Within rev-vdW-DF2, an adlayer of atomic Cu on Al/Cu-terminated θ-CuAl2(101) (lateral cell area: 1.41 nm²) (remark: not checked against measurements; the surface itself rearranges; at best metastable in rev-vdW-DF2; lies above a mixture of thinner and denser layers in rev-vdW-DF2; may be far too high, as forms that rebuild the surface were set aside) is found to have an E_form per adsorbate (mean, 14.9 nm⁻², μ_Cu = bulk Cu) of 0.17 eV and an E_form per adsorbate (mean, 21.3 nm⁻², μ_Cu = bulk Cu) of 0.09 eV.